Computed values

compound & space group & system & functional & calculated E_g [eV] \\
\hline
trigonal Ga2ScYO6 & P-3m1, trigonal & (10-10) in-plane biaxial strain of +1.5% & GGA-PBEsol & 2.5 \\
tetragonal Co8Mo3Ti & P-4m2, tetragonal & +2% biaxial (001) strain at constant perpendicular cell length & GGA-PBEsol & 0.0 \\